formula	case	theory	remark	result
an extra N atom in amorphous Ru80P20	mean over cells	DFT-r2SCAN	not checked against measurements; a learned potential made the glass	ZPE correction to the solution energy at the lowest-energy site, relative to gaseous N<sub>2</sub> 0.03 eV; ZPVE correction to the permeation activation energy, N<sub>2</sub> gas reference 0.01 eV; zero-point energy correction to the activation energy for diffusion -0.02 eV
an extra Cl atom in amorphous Ru70Ta30	mean over cells	DFT-r2SCAN	not checked against measurements; a most stable site has a host atom moved to another place, and a lower one may have been missed; a learned potential made the glass	ZPE correction to the solution energy at the lowest-energy site, relative to gaseous Cl<sub>2</sub> 0.03 eV